First-principles data

* amorphous indium gallium zinc oxide with an atomic ratio of In:Ga:Zn = 3:2:1, metal atom (of those within 4 Å) whose 1s level changes most at an O vacancy (charge +2): HSE06 ΔSCF on r²SCAN geometries (remark: not checked against measurements; a learned potential made the glass; some sites include a lasting rearrangement of the glass) site-to-site variation (1σ) in the Ga 2p core-level shift across the 9 sites where the atom in question is Ga 0.52 eV